Computed values

1. Si, N interstitial next to a C substitutional, charge +1, Cs symmetry, local vibrational mode: the 2nd highest of 5: HSE06 at r2SCAN's lattice harmonic wavenumber (64-site cell, one k-point) 763 cm-1
2. CSi (No. 186), F interstitial at the C-core 90° basal Shockley partial dislocation, 4H polytype, Burgers vector 1/3⟨1-100⟩, line along ⟨11-20⟩, glide plane (0001), core structure: glide set, with the single-period reconstruction, one defect per 12.3 Å of line: r²SCAN distance from F to its nearest atom (in the bulk, charge -1) 1.86 Å, Löwdin charge of F (in the bulk, charge -1) -0.44 e
3. hydrogen-free silicon oxycarbide glass with 9 atomic percent carbon (simulated as Si₄₂C₁₀O₆₄), one H2O molecule, most favorable site in one cell, center to nearest glass atom 2.29 Å before insertion, shortest contact after insertion 1.96 Å for O–Si: rev-vdW-DF2 on r2SCAN+rVV10 geometries (remark: not checked against measurements; the glass is a bond-switching model; for the intact gas, which may also react with the glass) solution energy (from the free gas, negative if bound) -0.77 eV
4. wurtzite GaN(0001) film sandwiched between N-terminated TiN(111) electrodes under short-circuit conditions, 8 cation planes thick, rock-salt TiN strained to fit the film, abrupt single-domain model, at the interface that the polarization points toward: r2SCAN+rVV10 (remark: not checked against measurements; the electrode is strained by up to 6.6%; an electrode reconstructed) distance from the film's outermost cations to the electrode's first plane 1.94 Å, buckling of the electrode's first plane 0.00 Å, Bader charge of the nearer half of the electrode -4.15 e/nm², mean Bader charge of the film's outermost N -1.60 e, greatest height of the film's N beyond its outermost cations -0.63 Å
5. gaseous MgCl(OMe), name: chloro(methoxo)magnesium: ωB97X-D3(BJ) Mg-Cl distance 2.176 Å, Mg-O distance 1.753 Å, Cl-Mg-O angle 180 degrees
6. rocksalt-structured GaN with substitutional Zr (18.8% of cation sites) and charge-compensating cation vacancies (6.25% of cation sites), 0 GPa, Ga₃₆Zr₉N₄₈ quasirandom supercell, single configuration: GGA-PBEsol (remark: the same calculation in HSE06 missed its lab check) calculated band gap (counting any defect levels) 1.78 eV
7. CsCu₄Se₃ (No. 123), geometry optimized at the r²SCAN level: r2SCAN + Boltzmann transport with a constant mean free path (remark: this method missed its lab check; so anisotropic that a polycrystal's value can lie far from the mean) apparent carrier density from the size of the mean Hall coefficient at 295 K 0.618 ×10²² cm⁻³, Hall mobility at 295 K per nm of mean free path 3.05 cm²/(V s)
8. AlN, antisite N on the Al sublattice, total magnetization (μB): 1 for q = -1, 2 for q = -2: HSE06 + one-dimensional multiphonon theory (remark: the carrier changes its orbital on the way; one vibration describes it poorly; such values missed their lab check badly, and real capture can be far faster) direct multiphonon capture cross-section at 300 K (electron capture at charge -1) 4.2e-21 cm², direct multiphonon capture cross-section at 150 K (electron capture at charge -1) 3.6e-24 cm², direct multiphonon capture cross-section at 450 K (electron capture at charge -1) 1.6e-19 cm², direct multiphonon capture coefficient at 300 K (electron capture at charge -1) 9e-14 cm³/s, activation energy of the capture cross-section near 300 K (electron capture at charge -1) 0.26 eV
9. indium gallium oxide (amorphous, 1 In per 5 Ga), O atom (bonded to 3 Ga; 2.70 Å from the defect) at an O vacancy holding one H (charge -1; as H on metal; the missing O was bonded to 3 Ga; nearest metals Ga at 1.6 Å, In at 1.8 Å, Ga at 2.1 Å, Ga at 3.1 Å and Ga at 3.4 Å): LAK on r2SCAN geometries (remark: such values missed their lab check; a learned potential made the glass; metals trap two of the electrons, and in HSE06 such forms are almost never as stable as charge +1) quadrupole coupling C_Q of ¹⁷O 4.34 MHz
10. P42/nmc-phase Hf₀.₅Zr₀.₅O₂ with 6.25% Sc cation substitution, charge-compensated by vacancies on 1.56% of O sites, plus uncompensated vacancies on another 1.56% of O sites, 0 GPa, Hf₁₅Zr₁₅Sc₂O₆₂ quasirandom supercell, single configuration: GGA-PBEsol (remark: not checked against measurements) shortest edge of the pseudocubic cell 5.060 Å, middle edge of the pseudocubic cell 5.062 Å, longest edge of the pseudocubic cell 5.150 Å
11. stack of SiO2 on the polar faces of 4H-SiC, interface 2, the C face, (000-1), of 4H-SiC against SiO2: HSE06 (remark: one small model of the interface; this method missed its lab check) valence band offset (VBM of 4H-SiC less that of amorphous SiO2) 2.34 eV, conduction band offset (CBM of amorphous SiO2 less that of 4H-SiC) 1.99 eV
12. wurtzite GaN (P63mc), B on N's site: HSE06 (remark: the host's gap may be too narrow) transition level above valence band (+4/0) 1.29 eV, transition level below conduction band (+4/0) 1.92 eV, transition level above valence band (0/-1) 1.74 eV, transition level below conduction band (0/-1) 1.48 eV, transition level above valence band (-1/-2) 2.40 eV, transition level below conduction band (-1/-2) 0.81 eV
13. argutite (GeO₂), Ge monovacancy next to O-site F, charge -2, spin 1/2, about Cs symmetry, nucleus: Ge with 6 O at 1.74 to 1.97 Å, 1.91 Å from the atom with the most spin: PBEsol on HSE06 geometries (remark: the isotropic part lacks core polarization) isotropic ⁷³Ge hyperfine coupling a 11.5 MHz, axial ⁷³Ge hyperfine coupling b (A∥ = a + 2b) 0.22 MHz
14. amorphous InGaZnO4 (cooled at 3 K/ps), Ga atom (bonded to 5 O; to 6 O without the defect; 2.27 Å from the defect) at an O vacancy (charge +2; the missing O was bonded to 2 In and 2 Ga; nearest metals Ga at 2.0 Å, Ga at 2.3 Å, In at 2.5 Å, In at 2.5 Å and Ga at 3.0 Å): HSE06 on r2SCAN geometries (remark: such values missed their lab check; a learned potential made the glass) quadrupole coupling C_Q of ⁷¹Ga 13.7 MHz
15. unimolecular gas-phase decomposition of Co(CO)₂(NO)(N₂) to Co(CO)(NO)(N₂) + CO: B2GP-PLYP-D3(BJ)//ωB97X-D3(BJ) (remark: not checked against measurements) bond dissociation energy at 0 K 1.47 eV
16. H-terminated Ge(100)-(2×1) (one H per dimer atom), surface Ge atom (bonded to 3 Ge, and to Mo of the adsorbate; level with the adsorbate-free surface's top heavy atom) beside the adsorbed product of the step Ge-H* + MoO2Cl2 → Ge-MoO2Cl* + HCl, 0.78 nm⁻² coverage: HSE06 ΔSCF on r2SCAN+rVV10 geometries (remark: its lab check passed, but had no case like this; a 3p hole stands in for the 3d one; the product may have lower forms) core-level Ge 3d5/2 binding energy (from the vacuum level of the adsorbate-free surface, calibrated to one measured line) 33.72 eV, core-level Ge 3d5/2 binding-energy shift (relative to the substrate's own line) 0.02 eV
17. CH₄ adsorbed on Si-terminated IrSi(011) (axes b < a < c): r2SCAN+rVV10//rev-vdW-DF2 (remark: the same calculation in rev-vdW-DF2 missed its lab check) adsorption energy (negative if bound) -0.19 eV
18. parallel bilayer InSe sliding from the AbbA BccB to the AbbA CaaC configuration, compressed along the stacking direction at 4 GPa, stacking written bottom first, anions in caps: LDA (remark: not checked against measurements) energy of a shear domain wall (Frenkel-Kontorova model) 1.202 eV/nm, energy of a tensile domain wall (Frenkel-Kontorova model) 2.013 eV/nm, width of a tensile domain wall (Frenkel-Kontorova model) 3.01 nm
19. oxygen vacancy (V_O) close to the interface between amorphous Al₂O₃ and amorphous InGaZn₄O₇, 0.4 Å into the amorphous Al2O3 from interface 2, total charge +2, reaction: H in the O vacancy + H on a nearby anion → the vacancy + H2: HISS + transition-state theory with a kT/h prefactor (remark: one path at one site in one model; more than one step, with one saddle converged; not checked against measurements) log10 of the zero-point-corrected forward rate per second (at 125 °C) 2.3, log10 of the zero-point-corrected forward rate per second (at 400 °C) 6.9, log10 of the zero-point-corrected reverse rate per second (at 125 °C) 10.5, log10 of the zero-point-corrected reverse rate per second (at 400 °C) 11.7
20. amorphous HfO2 with 6.7 OH per nm², reaction O-H* + MoO2Cl2 → O-MoO2Cl* + HCl at a full inhibitor layer of (dimethylamino)trimethylsilane (bound by SiMe3(NMe2) + H* → SiC3H9* + C2H7N; 2.5 per nm²), 1.19 nm² cell: optB88-vdW//r2SCAN+rVV10 (remark: not checked against measurements; an unconfirmed saddle; one patch of a glass that a learned potential made) transition-state energy (relative to the separated reactants) -0.29 eV, activation barrier (from the adsorbed state) 0.80 eV, shift of the transition-state energy by the inhibitor (inhibited less uninhibited surface, each at its best site) 0.68 eV
21. Si₃Ti₅ (No. 193), ideal stoichiometry: r2SCAN + transition-state theory with r2SCAN vibrations (remark: this method missed its lab check on diffusion in compounds; a lower path may exist; uses lower magnetic states in which it wasn't relaxed) Arrhenius activation energy at 300 °C of the net-transport (not tracer) diffusivity of Si (in the basal plane) 6.21 eV, log10 of the net-transport (not tracer) diffusivity of Si in cm²/s at 100 °C (in the basal plane) -81.6, log10 of the net-transport (not tracer) diffusivity of Si in cm²/s at 300 °C (in the basal plane) -52.3, log10 of the net-transport (not tracer) diffusivity of Si in cm²/s at 400 °C (in the basal plane) -44.2, prefactor of the net-transport (not tracer) diffusivity of Si (in the basal plane) 200 cm²/s, activation volume of the net-transport (not tracer) diffusivity of Si (in the basal plane) 0.38 atomic volumes
22. the gas-phase dissociative electron attachment e⁻ + Mg(NHMe)2 → Mg(NHMe) + NHMe⁻: B2GP-PLYP-D3(BJ)//ωB97X-D3(BJ) (remark: not checked against measurements) thermochemical threshold energy at 0 K 2.77 eV
23. Mo(110) with one threefold-site O atom per two top-layer Mo atoms (2×1 periodicity), surface Mo atom (bonded to O and 10 Mo, and to Cl of the adsorbate; 1.1 Å below the adsorbate-free surface's top heavy atom) beside reacted HCl (split into Cl (on Mo) and H (on Mo)), 0.89 nm⁻² coverage: r2SCAN on r2SCAN+rVV10 geometries (remark: other products may be lower) Bader charge of Mo (ground state) 0.48 e, Bader charge of Mo (with the core hole, counting its charge) 0.04 e
24. Al(C₂H₅)₃F(ads) → Al(C₂H₅)₂F(ads) + C₂H₅(ads) on Al₃Ti(110) with Al termination: r2SCAN+rVV10//rev-vdW-DF2 (remark: the same calculation in rev-vdW-DF2 missed its lab check) activation barrier from the adsorbed reactant 0.39 eV